First-principles data

[DFT (r2SCAN)] CaYO4B [No. 62]: root-mean-square displacement of calcium atoms along a at 298 K = 0.075 Å, u_rms(Ca) along b at 298 K = 0.081 Å, rms displacement of Ca along c at 298 K = 0.084 Å, root-mean-square displacement of yttrium atoms along a at 298 K = 0.067 Å, u_rms(Y) along b at 298 K = 0.065 Å, rms displacement of Y along c at 298 K = 0.071 Å
[DFT (r2SCAN)] BaLaCuO2(BO3) [P4bm]: energy above hull (E_hull) = 0.0 meV/atom, cohesive energy E_c = 6.09 eV atom⁻¹, ρ = 6.12 g/cm^3